First-principles data

[GGA-PBEsol] Ti adatom on the Al termination of DO22 Al3Ti(101), ideal bulk truncation, energetically most favorable termination (remark: not checked against measurements; its lowest form is Ti on Al's site plus Al adatom; may include the magnetism of the slab's underside; uses lower magnetic states in which it wasn't relaxed): 300 °C effective formation energy referred to the bulk crystal at stoichiometry = 1.50 eV
[RPBE] Zr adatom on Al-terminated L12 Al3Zr(110), ideal bulk truncation, energetically most favorable termination (remark: not checked against measurements): 300 °C effective formation energy referred to the bulk crystal at stoichiometry = 0.84 eV
[GGA-PBEsol] niobium disilicide (space group P6_222), vacancy on the Si sublattice (V_Si) (remark: the same calculation in r2SCAN missed its lab check on diffusion in compounds): E_f,eff (300 °C, stoichiometric composition) = 2.50 eV
[GGA-PBEsol] AlCu (space group C2/m), Al self-interstitial (Al_i), β = 125° (remark: not checked against measurements; its lowest form is Al on Cu's site plus Cu interstitial): E_f,eff (300 °C, stoichiometric composition) = 0.96 eV, binding energy E_b (Al on Cu's site and Cu interstitial, energy cost of separating the pair) = 0.10 eV
[RPBE] Mo adatom on Al-terminated A15 Mo3Al(110), ideal bulk truncation, energetically most favorable termination (remark: not checked against measurements; uses lower magnetic states in which it wasn't relaxed; this ideal face wouldn't be stable in equilibrium): 300 °C effective formation energy referred to the bulk crystal at stoichiometry = 0.90 eV
[GGA-PBEsol] Al adatom on Al-terminated D513 Cu2Al3(0001), top atoms rearranged into the most stable geometry found in the bulk-terminated surface cell (remark: not checked against measurements; this form of the face wouldn't be stable in equilibrium): 300 °C effective formation energy referred to the bulk crystal at stoichiometry = -0.56 eV
[r²SCAN] Al3Zr4 (space group P6/mmm), vacancy on the Zr sublattice (V_Zr) (remark: this method missed its lab check on diffusion in compounds; uses lower magnetic states in which it wasn't relaxed): E_f,eff (300 °C, stoichiometric composition) = 2.32 eV
[GGA-PBEsol] ruthenium vacancy at the silicon-terminated (210) face of RuSi in the CsCl structure, ideal bulk truncation, energetically most favorable termination (remark: not checked against measurements; this ideal face wouldn't be stable in equilibrium): 300 °C effective formation energy referred to the bulk crystal at stoichiometry = -0.12 eV
[r²SCAN] tantalum trialuminide (space group I4/mmm), Ta–vacancy pair on the Al sublattice, D0_22 structure (remark: this method missed its lab check on diffusion in compounds): E_f,eff (300 °C, stoichiometric composition) = 2.79 eV
[GGA-PBEsol] Al3Hf (space group I4/mmm), interstitial Al, D022 structure (remark: not checked against measurements): E_f,eff (300 °C, stoichiometric composition) = 1.07 eV
[RPBE] dihafnium silicide (space group I4/mcm), vacancy on the Si sublattice (V_Si) (remark: the same calculation in r2SCAN missed its lab check on diffusion in compounds): E_f,eff (300 °C, stoichiometric composition) = 2.45 eV
[r²SCAN] Al3Y (space group P63/mmc), interstitial Y (remark: not checked against measurements): E_f,eff (300 °C, stoichiometric composition) = 5.36 eV